DFT results

In5CuTe8 [C2]
functional: r²SCAN
mean atomic volume: 35.0 A^3/atom

Ba8Sr7MgTi16O48 [I4/mmm]
functional: r²SCANh
E_form: -3.41 eV/atom

Ni3Si4 [R-3m], interstitial O
functional: r²SCAN
lattice volume expansion due to a single oxygen interstitial: 9.0 Å^3
change in total cell magnetisation on addition of one oxygen atom: 0.00 μ_B

Au4Hf [Pnma]
functional: r²SCAN
total magnetic moment per atom: 0.00 Bohr magnetons per atom

(101)-oriented PdCuS2 surface [C2/m]
functional: r²SCAN
workfunction: 5.70 eV

LaAg2Cd [Fm-3m]
functional: r²SCAN
mean atomic volume: 23.4 A^3/atom

SrTlAsO4 [P2_12_12_1]
functional: DD-r²SCANH with spin-orbit coupling
calculated band gap: 5.66 eV

CdMg3S4 [I-42m]
functional: r²SCAN+rVV10
bulk elastic modulus: 61 GPa

AlRu3Gd2 [P6_3/mmc]
functional: r²SCAN
mean atomic volume: 18.2 A^3/atom

Sc6IrAg5 [Cmmm], (001) surface
functional: r²SCAN
surface energy per unit area: 1.31 J m-2

K2Si [R-3m], (0001) surface
functional: r²SCAN+rVV10
workfunction: 2.02 eV

GaY3O6 [Cmc2_1]
functional: TASK
calculated difference between the minimum direct gap and the fundamental gap with the TASK functional: 0.12 eV

InGaAlSb3 [Imm2]
functional: r²SCAN+rVV10
ρ: 5.21 g/cc
decomposition energy (negative if stable): 13 meV per atom
cohesive energy of the solid: 3.17 eV/atom

scandium oxyiodide [Pmmn]
functional: r²SCAN+rVV10
mean atomic volume: 23.0 A^3/atom

(221)-oriented ReW3 surface [Fm-3m]
functional: r²SCAN
workfunction: 4.34 eV

(10-12)-oriented Ga3Nb2Hf3 surface [P6_3/mcm]
functional: the study of adsorption in HSE06+D4 (starting from r²SCAN's structures)
E_ads of CO (HSE06+D4): -3.814 eV

Nb3B2 [P4/mbm], interstitial Li
functional: r²SCAN
interstitial lithium binding energy: -4.86 eV
voltage for inserting one lithium atom: -4.86 V
lattice volume expansion due to a single lithium interstitial: 10.0 Å^3
change in total cell magnetisation on addition of one lithium atom: 0.00 μ_B

Ti5HfN4 [C2/m]
functional: r²SCAN
ρ: 6.68 g/cc
decomposition energy (negative if stable): 78 meV per atom
cohesive energy of the solid: 6.49 eV/atom
density of states at the Fermi level: 0.51 per eV per atom

HfSrN2 [P4/nmm]
functional: r²SCAN
ρ: 7.33 g/cc
decomposition energy (negative if stable): -93 meV per atom
cohesive energy of the solid: 6.05 eV/atom

U3LiO8 [Amm2]
functional: r²SCAN
total magnetic moment per atom: 0.00 Bohr magnetons per atom

Cr8InCu7O32 [P-1]
functional: r²SCANh
mean atomic volume: 12.3 A^3/atom

Ga4Mg2Y [Immm]
functional: r²SCAN
bulk elastic modulus: 66 GPa

cubic perovskite KBiO3 [Pm-3m], (100) surface
functional: r²SCAN+rVV10
surface energy per unit area: 0.92 J m-2

Mn4FeGe [C2/m]
functional: r²SCAN
elastic shear modulus: 62 GPa
tensile modulus: 153 GPa